[r2SCAN-D4//ωB97X-D3(BJ)] gas-phase abstraction Al(CH3CH(CH3)O)(CH3)2 + O → Al(CH3CH(CH3)O)(CH2)(CH3) + OH: enthalpy of reaction at 298 K = -37.5 kJ/mol
[r2SCAN-D4//ωB97X-D3(BJ)] gas-phase ligand exchange Ru(acac)3 + BH3 → RuH(acac)2 + BH2OC(CH3)(CHC(CH3)(O)), acac: acetylacetonate (remark: not checked against measurements): enthalpy of reaction at 298 K = -66.7 kJ/mol
[ωB97M-V//ωB97X-D3(BJ)] the gas-phase ligand exchange Mo(CH2CHCH2)Cp(CO)2 + AlI3 → MoCpI(CO)2 + Al(CH2CHCH2)I2 (remark: not checked against measurements): enthalpy of reaction at 298 K = 117.0 kJ/mol, ΔrG(100 °C, 1 bar) = 100.7 kJ/mol, ΔrG(200 °C, 1 bar) = 96.7 kJ/mol, ΔrG(300 °C, 1 bar) = 92.8 kJ/mol, ΔrG(400 °C, 1 bar) = 89.0 kJ/mol
[PW6B95-D3(BJ)//ωB97X-D3(BJ)] gas-phase ligand exchange TaH3Cp2 + SiH3N(CH3)2 → TaH2(N(CH3)2)Cp2 + SiH4 (remark: not checked against measurements): enthalpy of reaction at 298 K = 57.9 kJ/mol
[ωB97M-V//ωB97X-D3(BJ)] homogeneous gas reaction in which Ta(CH₃)₃Br₂ and Al(CH₃)₃ swap ligands to yield Ta(CH₃)₄Br and Al(CH₃)₂Br (remark: not checked against measurements): enthalpy of reaction at 298 K = 13.0 kJ/mol, ΔrG(100 °C, 1 bar) = 5.5 kJ/mol, ΔrG(200 °C, 1 bar) = 3.2 kJ/mol, ΔrG(300 °C, 1 bar) = 0.9 kJ/mol, ΔrG(400 °C, 1 bar) = -1.5 kJ/mol
[ωB97M-V//ωB97X-D3(BJ)] RuOF₄ + N₂H₄ → Ru(NH₂NH)(OH)F₄ (addition, gas phase) (remark: not checked against measurements; spin-contaminated): enthalpy of reaction at 298 K = -200.5 kJ/mol, ΔrG(100 °C, 1 bar) = -148.7 kJ/mol, ΔrG(200 °C, 1 bar) = -135.2 kJ/mol, ΔrG(300 °C, 1 bar) = -122.2 kJ/mol, ΔrG(400 °C, 1 bar) = -109.6 kJ/mol
[ωB97M-V//ωB97X-D3(BJ)] the gas-phase protolysis Sc(OH)Br2 + H2O → Sc(OH)2Br + HBr (remark: this method missed its lab check on transition metals' reaction enthalpies): enthalpy of reaction at 298 K = 33.2 kJ/mol, ΔrG(100 °C, 1 bar) = 31.8 kJ/mol, ΔrG(200 °C, 1 bar) = 30.9 kJ/mol, ΔrG(300 °C, 1 bar) = 29.8 kJ/mol, ΔrG(400 °C, 1 bar) = 28.5 kJ/mol